DFT results

MgZr3 (I4/mmm) was studied in DFT-PBEsol, where its resistivity times mean free path, ρλ (along c) equals 29.93 10⁻¹⁶ Ω m². Within hybrid DFT (HSE06), NbGaF6 (#149) ((0001) plane strained biaxially by -0.8%) is found to have a theoretical band gap of 4.1 eV. Sr2ScTaO6 (#123) was studied in WC, where its volume equals 13 Å³ per atom. Y2ZnIn (#123) (under uniaxial strain of +2.4% in the [001] direction) was studied in hybrid DFT (HSE06), where its lowest optical phonon at the zone centre (negative if imaginary) equals 100.7 cm⁻¹.